- Ti$_3$Ta$_2$HfN$_6$ in P$\bar{6}$m2: r²SCAN+SOC ΔE$_f$ -1.63 eV/atom
- A15 GaV$_3$: MACE-MPA-0 (machine-learned potential) ΔE$_f$ -0.19 eV/atom
- MoVSi$_2$Ge$_2$ in Cm: MS-PBEl (remark: doubtful: it includes the strain energy of another functional's geometry) ΔE$_f$ -0.29 eV/atom
- BiSc$_2$NaO$_6$ in R3: LAK (remark: doubtful: it includes the strain energy of another functional's geometry) ΔE$_f$ -2.55 eV/atom
- InSrCsCl$_6$ in P312: r²SCAN+D3(BJ) ΔE$_f$ -2.13 eV/atom
- MgCd2ZnS4 in P3m1: DFT (LDA) (remark: doubtful: it includes the strain energy of another functional's geometry) ΔE$_f$ -0.91 eV/atom
- Na2CsNbO4 in I-42m: DFT-PBEsol ΔE$_f$ -2.21 eV/atom
- BiGaCd$_2$O$_6$ in R3: MS1 (remark: doubtful: it includes the strain energy of another functional's geometry) ΔE$_f$ -1.16 eV/atom
- Ge$_3$Pb$_{11}$ in R3m: AM05 (remark: doubtful: it includes the strain energy of another functional's geometry) ΔE$_f$ 0.31 eV/atom
- Pb$_3$Nb$_5$ in Cmmm: PET-MAD-S 1.6 (machine-learned potential) ΔE$_f$ 0.23 eV/atom
- Ga$_2$Ti$_6$O in Fm$\bar{3}$m: DFT-PBEsol ΔE$_f$ -0.95 eV/atom
- Pt$_5$Pd$_3$B$_4$ in Cm: optPBE-vdW ΔE$_f$ -0.25 eV/atom